Co<sub>6</sub>Fe<sub>3</sub>GeSi<sub>2</sub> (P-3m1, #164) by DFT-PBEsol → magnetic moment 1.36 μB per atom
Be3CuO4 (Amm2) by DFT-PBE → magnetic moment 0.12 μB per atom